DFT results

Crystal & Symmetry & Theory & Result \\
\hline
MgPtGe & #216 & r²SCAN & bulk modulus 110 GPa \\
ZrAuSn$_{2}$ & #129 & r²SCAN & electrons per atom (filled shells, Zr 4d) 3.2; band centre from the Fermi level (filled shells, Zr 4d) -2.10 eV; electrons per atom (filled shells, Au 5d) 9.7; band centre from the Fermi level (filled shells, Au 5d) -4.95 eV; electrons per atom (filled shells, Sn 5s) 1.4; band centre from the Fermi level (filled shells, Sn 5s) -7.63 eV \\
TiPt$_{7}$ & #139 & r²SCAN & mean Bader basin volume (Ti) 8.5 Å³; mean Bader basin volume (Pt) 16.1 Å³ \\
LaPtP & I41md & r²SCAN & states at the Fermi level 0.41 per eV per atom \\